Simulation summary

crystal & space group & system & functional & local magnetic moment on Cr [μ_B] \\
\hline
titanium diboride & P6/mmm & Cr(Ti) center & PBEsol on r²SCAN geometries & 0 \\